DD-r2SCANH with spin-orbit coupling gives tetragonal double perovskite Sr$_2$GaSbO$_6$ a difference between the lowest direct and fundamental band gaps (E$_{dir}$ − E$_g$) in DD-r2SCANH of 0.00 eV.